[transition-state theory on ωB97M-V//r²SCAN+rVV10] amorphous HfO2 with 6.7 OH per 100 Å² of surface, reaction [C5H7O2]* + Ru(tmm)(CO)3 → [C5H7O2]Ru(tmm)(CO)2* + CO (Ru(tmm)(CO)3 = tricarbonyl(trimethylenemethane)ruthenium) at a full inhibitor layer of acetylacetone (enol) (bound by Hacac + OH* → C5H7O2* + H2O; 3.3 per nm²), less one molecule per cell,, surface cell area 1.19 nm², p = 10 Pa (remark: not checked against measurements; an unconfirmed saddle; one patch of a glass that a learned potential made; with estimated vibrations): log10 of the net rate per site in s⁻¹ at 150 °C, ignoring competing reactions = -18.9, log10 of the net rate per site in s⁻¹ at 250 °C, ignoring competing reactions = -15.4, log10 of the net rate per site in s⁻¹ at 350 °C, ignoring competing reactions = -13.0
[transition-state theory on r²SCAN+rVV10] amorphous Al2O3 with 7.2 OH per 100 Å² of surface, reaction [C4H12NSi]* + Ru(tmm)(CO)3 → [C4H12NSi]Ru(tmm)(CO)2* + CO (Ru(tmm)(CO)3 = tricarbonyl(trimethylenemethane)ruthenium) at a full inhibitor layer of bis(dimethylamino)dimethylsilane (bound by SiMe2(NMe2)2 + H* → SiC4H12N* + C2H7N; 1.8 per nm²), less one molecule per cell,, surface cell area 1.11 nm², p = 10 Pa (remark: not checked against measurements; an unconfirmed saddle; one patch of a glass that a learned potential made; the slab has a lower form; with estimated vibrations): log10 of the prefactor of the reaction from the adsorbed state in s⁻¹ at 250 °C = 13.4, log10[k(250 °C)/s⁻¹] for the adsorbed precursor state reacting = -6.2
[ωB97M-V/C-PCM//B3LYP-D4] the aqueous cleavage of the Si-O bond of Si(OH)3-OSi(OH)3 (a cluster model of SiO2) by water (helped by NH4⁺), 3 further explicit waters, etchant at 1 mol/L, associative path (remark: this method missed its lab check): G_rel of the product complex (25 °C, reference: infinitely separated reactants) = 27.6 kJ/mol
[DD-RSH-CAM] sinoite (Si2ON2), Ca at the Si position: no-phonon line energy for electron trapping by the defect in charge state -1 = 4.70 eV, relaxation energy E_rel (electron capture, initial charge -1) = 1.40 eV, mean energy of the phonons coupled to electron capture by a center of charge -1 = 89 meV, classical energy barrier to non-radiative electron capture by the defect in charge state -1 = 1.94 eV, vertical emission energy for radiative electron capture by the -1 state = 3.30 eV, PL band width W(300 K) for electron capture by the -1 state = 0.86 eV
[RPBE//rev-vdW-DF2] Mo(CO)3* dissociation into Mo(CO)2* and CO* on Mo(110): activation energy (Ea) relative to the adsorbed reactant state = 0.29 eV
[r2SCAN] wurtzite-structure Al0.67Sc0.33N containing 2.08 at.% magnesium and 2.08 at.% hafnium relative to total cations, zero stress, one Al30Sc16HfMgN48 special quasirandom structure (SQS) (remark: not checked against measurements): lattice constant a = 3.282 Å, unit-cell dimension along the c axis = 5.014 Å
[r²SCAN+rVV10 on r²SCAN geometries] Li_i in amorphous AlN, charge q = +1, average of all cells (remark: not checked against measurements; a learned potential made the glass): Em for migration 10 Å away from the lowest-energy site = 2.00 eV
[r²SCAN with HSE06 band edges] B-Ta2O5 [C2/c], interstitial Cu (remark: a lower state may be missing): zero-phonon line for hole capture in charge state +1 = 2.40 eV, relaxation energy E_rel (hole capture, initial charge +1) = 1.09 eV, mean phonon energy Eph for capture of a hole by the +1 charge state = 42 meV, HR factor S, lower limit (h⁺ capture, charge state +1) = 25.7, classical activation energy for non-radiative capture of a hole by the defect with charge +1 = 0.39 eV, emission bandwidth at 300 K for hole capture by a center of charge +1 = 0.62 eV